1. K2CdCl4 (C2/m, #12): r²SCAN Θ_D (elastic) 215.5 K
2. C6H18Si2S (C2/c): r²SCAN+rVV10 m_e* 0.52 m0